| compound | system | theory | remark | result |
|---|---|---|---|---|
| the reaction cyclo[CCH2CH2CHCCH2CHCH]* + O* → cyclo[CCH2CHCHCCH2CHCH]* + OH* on Rh(100) | - | rev-vdW-DF2 | not checked against measurements | energy change of the surface reaction, each species adsorbed on its own -0.23 eV |
| CH3NHC* dissociation to CH2NHC* + H* on the CoSi2(110) surface exposing both Co and Si | - | optB88-vdW//rev-vdW-DF2 | not checked against measurements | energy change of the surface reaction, each species adsorbed on its own 0.29 eV |
| reaction TiO(CH3CH(CH3)O)2* → Ti(CH3CH(CH3)O)2* + O* on N/Ti-terminated TiN(100) | - | rev-vdW-DF2 | this method puts whole depositions too far uphill | energy change of the surface reaction, each species adsorbed on its own 1.83 eV |
| reaction SiH3Cl* → SiH2Cl* + H* on Si-terminated IrSi(011) (axes b < a < c) precovered with 4.4 PF3 per nm² | 1.57 nm² cell | rev-vdW-DF2 | not checked against measurements | energy change of the surface reaction, each species adsorbed on its own -0.72 eV |
| a-Zn2SiO4 | reaction Zn-O + HCl → Zn-Cl + H-O of one molecule with one Zn-O bond, lowest found in a search over such bonds | rev-vdW-DF2 on r2SCAN+rVV10 geometries | the same calculation in r2SCAN+rVV10 missed its lab check on reaction energies; a learned potential made the glass; the search is unsure in glasses with a metal; the attacked bond doesn't fully break | overall reaction energy from the free gas molecule and guest-free glass to the product (negative if downhill) -1.88 eV |
| otherwise H-covered Ge(001)-2×1 | reaction SnCl3* + H* → SnCl2* + HCl(g) (elimination from an adsorbed fragment; the group's Cl leaves with the other site's H) at the two atoms of one dimer (Ge-SnCl3 and Ge-H), 2.56 nm² cell | r2SCAN+rVV10 | not checked against measurements; the path's product lies well above the lowest; the surface rearranged as it relaxed | reaction energy to the separated products 2.28 eV; E_rxn, adsorbed final state, no desorption 2.04 eV; desorption energy of the gaseous product 0.23 eV |
| a-ZnSnO3 | reaction Zn-O + H2O → Zn-OH + H-O of one molecule with one Zn-O bond, mean over 3 typical bonds | PBE0-D3(BJ) on r2SCAN+rVV10 geometries | the same calculation in r2SCAN+rVV10 missed its lab check on reaction energies; a learned potential made the glass; the search is unsure in glasses with a metal; the search may have missed a lower form; at some sites the energy may include a settling of the glass | overall reaction energy from the free gas molecule and guest-free glass to the product (negative if downhill) 1.12 eV |
| Si0.5Ge0.5(100)-(2×1), with one Cl on each dimer atom | etch step (*Si)SiCl3 → *SiCl + SiCl2(g) (SiCl2 leaving; once the site has reacted with 2 HCl), at the Si that starts bonded to Cl at 2.04, Cl at 2.04, Cl at 2.04 and Si at 2.38 Å, whose 2.04 Å bond breaks, whose 2.38 Å bond breaks, 1.22 nm² cell | r2SCAN+rVV10 | not checked against measurements; includes the strain of a crowded layer; may include the relief of strain in an etched pit; one random arrangement of the alloy | E(adsorbed products) − E(reactants), before desorption 1.24 eV |
| Al(N(CH3)2)I2* -> AlI2* + N(CH3)2* on D023-ZrAl3(110), Al terminated | - | rev-vdW-DF2 | this method puts whole depositions too far uphill | energy change of the surface reaction, each species adsorbed on its own -0.15 eV |
| unmodified anatase TiO2(001) | etch step (*Cl)2(*O)TiCl2 → the surface without it + TiCl4(g) (TiCl4 leaving; once the site has reacted with 4 HCl), 1.28 nm² cell | rev-vdW-DF2//r2SCAN+rVV10 | not checked against measurements; other bonds change too; the surface is metastable, as it has a lower form | reaction energy to the separated products 1.64 eV; product desorption energy 0.71 eV |
| a-SnO2 | reaction Sn-O + H2O → Sn-OH + H-O of one molecule with one Sn-O bond, at one 2.05 Å bond picked for a low transition state, with the attacked Sn bonded to 5 O, and the leaving O to 3 Sn at angles of 106° and 126° to the bond | r2SCAN+rVV10 | this method missed its lab check on reaction energies; a learned potential made the glass; other bonds change too; the search is unsure in glasses with a metal; the attacked bond doesn't fully break | overall reaction energy from the free gas molecule and guest-free glass to the product (negative if downhill) -0.92 eV |
| H-covered Si0.25Ge0.75(001)-2×1, strained to the lattice of Si (−3.0%) | reaction H* + H* → H2(g) (recombinative desorption) at neighbouring atoms of two dimers in one row (Si-H and Si-H), 2.36 nm² cell | HSE06-D3(BJ)//r2SCAN+rVV10 | not checked against measurements; one random arrangement of the alloy | reaction energy to the separated products 2.40 eV; reaction energy to the bound products, pre-desorption 2.31 eV; desorption energy of the gas-phase product 0.09 eV |